- ninth transition state in the aqueous cleavage of the Si-N bond of Si(NH2)2(OH)-N(SiH3)2 (a cluster model of silicon nitride) by water (helped by H3PO4), 3 further explicit waters, etchant at 1 mol/L, associative path; at this point: Si-N breaks: B3LYP-D4/C-PCM Si-N distance (bond to the leaving group) 2.877 Å, magnitude of the imaginary frequency 38 cm-1